Computed values

scandium indium nitride (ScIn2N3) (space group P-3m1) by QSGW => calculated smallest direct gap 2.409 eV
In2S2BrI (space group Pmm2) by HSE06+D3(BJ) => lowest optical phonon at the zone centre (negative if imaginary) 50.79 cm⁻¹
Mo2SiGe (space group Cmmm) by OFR2 => density of states within about 0.2 eV of the Fermi level 0.820 states/eV per atom, mean Fermi velocity 5.302 10⁵ m/s
Ti-Ir compound Ti4Ir (space group I4/m) by AM05 (remark: doubtful: it includes the strain energy of another functional's geometry) => formation energy -0.43 eV/atom
Mg2ZnHg3Se3Te3 (space group Cm) by PBEsol (remark: doubtful: the gap is so narrow that the bands may be inverted) => hole mass (harmonic mean over directions) 0.083 m_e
K2H6SiO6 (space group R-3) by PBEsol => formation energy -1.61 eV/atom
A15 V3As (space group Pm-3n) by MS1 => volume 13.0 Å³/atom
Bi3S3O2 (space group I4/mmm), +0.8% biaxial strain in the (001) plane by HSE06+D3(BJ) => calculated band gap 0.75 eV
strontium platinum hydride (Sr2PtH4) (space group I4/mmm) by SevenNet-l3i5 (machine-learned potential) => bulk modulus 35 GPa
fluorite-type PtSn2 (space group Fm-3m) by PET-OMAD-S (machine-learned potential) => shear modulus (Hill average) 14.31 GPa, Young's modulus (Hill average) 40.82 GPa, elastic constant C11 122.8 GPa, elastic constant C12 77.65 GPa, elastic constant C44 10.46 GPa, Poisson's ratio (Hill average) 0.427
SrYNO (space group P4/mmm) by MACE-MPA-0 (machine-learned potential) => bulk modulus 110 GPa
Fr4Na4Te3Se (space group I4mm), +3% uniaxial strain along [110] by PBEsol => energy relative to the unstrained cell 2.415 meV/atom, uniaxial stress, positive in tension 0.665 GPa
gallium titanium oxide (GaTiO) (space group P4/nmm) by OFR2 => density of states within about 0.2 eV of the Fermi level 0.458 states/eV per atom
strontium mercury magnesium phosphide (Sr3Hg2Mg2P4) (space group P-3m1) by PBEsol => density of states within about 0.4 eV of the Fermi level 0.334 states/eV per atom, shear modulus (Hill average) 32.20 GPa, Young's modulus (Hill average) 80.49 GPa, elastic constant C11 110.3 GPa, elastic constant C12 37.34 GPa, elastic constant C13 30.10 GPa
magnesium tin phosphide (MgSnP2) (space group I-42d), +2.4% uniaxial strain along [110] by BLYP => calculated band gap 1.20 eV
indium gallium oxide (InGa3O6) (space group Cm) by PBEsol => highest zone-centre vibration of the computed cell 714.6 cm⁻¹